DFT results

| formula | symmetry | observed | method | shear modulus [GPa] | Young's modulus [GPa] |
|---|---|---|---|---|---|
| tetragonal BeFeSi | I4mm | - | DFT-r2SCAN | 189 | 440 |
| monoclinic MnGdSrGeO6 | P2_1 | - | r2SCAN+U | 89 | 225 |
| Ti4Ni2C | Fd-3m | - | DFT-r2SCAN | 90 | 233 |
| orthorhombic gallium iron oxide | - | - | DFT-r2SCAN | 76 | 201 |
| AlB2-type zirconium boride | - | shear modulus 220 GPa (ceramic, >95% dense), Young's modulus 503 GPa (hexagonal) | DFT-r2SCAN | 238 | 538 |
| trigonal Cu2Ni6Co2H5 | P-3m1 | - | DFT-r2SCAN | 69 | 185 |
| mixed-valence perovskite AuCsBr3 | - | - | r2SCAN+rVV10 | 9 | 23 |
| NbVSiO5 | C2/c | - | r2SCAN+U | 78 | 203 |